DFT results

crystal	case	method	remark	mean Sc-Cl nearest-neighbour distance for bonds between added atoms and the substrate [angstrom]
Cl adatom on CsCl-type ScAl(110), one per surface cell	128 Å² surface cell	r²SCAN	the bare face reconstructs in this cell	2.53